With r²SCAN ΔSCF on r²SCAN+rVV10 geometries, we obtain for a Si atom (in C6H16NSi; bonded to 2 H and N, and to O of the surface) of reacted SiH3(NiPr2) (split into C6H16NSi (on O) and H (on Si)) on dehydrated amorphous SiO2 surface exposing strained silicon atoms and bearing 1.4 free OH groups per square nanometer (coverage = 0.69/nm2) (remark: its lab check passed, but had no case like this; one small patch, and a learned potential made the glass; the surface is metastable, as it has a lower form; other products may be lower) a core-level Si 2p3/2 binding energy (from the vacuum level of the adsorbate-free surface, calibrated to one measured line) of 106.85 eV, a core-level Si 2p3/2 binding-energy shift (relative to the substrate's own line) of -1.96 eV, an initial-state part of the Si 2p3/2 shift (relative to the substrate's own line) of -1.61 eV and a final-state (screening) part of the Si 2p3/2 shift (relative to the substrate's own line) of -0.35 eV.

Calculations on a surface O atom (bonded to Ga, and to Ta of the adsorbate; 0.3 Å above the adsorbate-free surface's top heavy atom) beside the adsorbed product of the step O-TaCl4* + H2O → O-TaCl3(OH)* + HCl (earlier: TaCl5 binds at O-H and loses Cl as HCl) on amorphous InGaZnO4 surface with OH at an areal density of 6.9 nm⁻² (coverage = 0.86/nm2) with PBEsol ΔSCF on r²SCAN+rVV10 geometries (remark: its lab check passed, but had no case like this; one small patch, and a learned potential made the glass; the surface is metastable, as it has a lower form; the product may have lower forms) yield a core-level O 1s binding energy (from the vacuum level of the adsorbate-free surface, calibrated to one measured line) of 536.24 eV and a core-level O 1s binding-energy shift (relative to the substrate's own line) of 1.59 eV.